Simulation summary

LDA predicts that a neutral H interstitial in ZrSi2C3 [Pmm2] (24-atom cell, from the pure elements) (remark: doubtful: it includes the strain energy of another functional's geometry) has a defect formation energy of 0.0 eV. PBEsol gives neutral Al_{i} in ordered Sc0.5Ga0.25Al0.25N [Pm, no. 6] (32-atom simulation cell, with respect to the elemental phases) a defect formation energy of 3.5 eV. optB88-vdW predicts that a neutral Hf vacancy (site 1 of 3) in Hf3S2Se2Te2 [C2] (27-atom cell, from the pure elements) (remark: doubtful: it includes the strain energy of another functional's geometry) has a defect formation energy of 5.6 eV. PET-OMat-S (machine-learned potential) predicts that neutral V_{P} in BaBrPSr [R3m, no. 160] (28-atom simulation cell, with respect to the elemental phases) has a defect formation energy of 3.4 eV. vdW-DF2 gives neutral V_{Ba} in Ba2Co2LaO8Ta [P4/mmm, no. 123] (28-atom simulation cell, with respect to the elemental phases) (remark: doubtful: it includes the strain energy of another functional's geometry) a defect formation energy of 5.1 eV. PBEsol predicts that neutral V_{Ni} (3-fold site) in B6Fe3Ni20 [Fm-3m, no. 225] (29-atom simulation cell, with respect to the elemental phases) has a defect formation energy of 2.0 eV. PET-OMat-S (machine-learned potential) gives neutral V_{Pd} (next to 12 Pd) in CoPd7 [Fm-3m, no. 225] (Pd-rich environment, 32 atoms per supercell) a defect formation energy of 1.2 eV. PBEsol predicts that neutral V_{Zr} in CuPSiZr [P4/nmm, no. 129] (32-atom simulation cell, with respect to the elemental phases) has a defect formation energy of 4.8 eV. MACE-MPA-0+D3(BJ) (machine-learned potential) predicts that a neutral Cu interstitial in LaPO4 [P6222] (36-atom cell, from the pure elements) (remark: doubtful) has a defect formation energy of 2.7 eV. r²SCAN gives a neutral Al vacancy in Hf2RhAl3 [R-3m] (24-atom cell, from the pure elements) a defect formation energy of 2.9 eV. optB86b-vdW gives neutral Si_{Cu} in ordered Ba0.5Ca0.5CuSi [P-3m1, no. 164] (24-atom simulation cell, with respect to the elemental phases) (remark: doubtful: it includes the strain energy of another functional's geometry) a defect formation energy of -0.9 eV. r²SCAN predicts that a neutral La-on-Ca antisite (site 1 of 2) in Ca3Mg4La [P4/mmm] (32-atom cell, from the pure elements) has a defect formation energy of -0.1 eV. r²SCAN predicts that neutral Zn_{Ga} (4-fold site) in Ga2Sr2Zn [C2/m, no. 12] (30-atom simulation cell, with respect to the elemental phases) has a defect formation energy of 0.5 eV. r²SCAN gives neutral C_{i} in Co2Pt [I4/mmm, no. 139] (Pt-rich environment, 27 atoms per supercell) (remark: doubtful: it includes the strain energy of another functional's geometry) a defect formation energy of 1.6 eV. r²SCAN predicts that neutral V_{N} (2-fold site) in C4LaN8RbSi [I-4, no. 82] (30-atom simulation cell, with respect to the elemental phases) has a defect formation energy of 3.3 eV. MACE-MPA-0 (machine-learned potential) gives a neutral Sb vacancy (next to 1 Al and 3 In) in In6AlP5Sb2 [R3m] (42-atom cell, from the pure elements) a defect formation energy of 1.0 eV.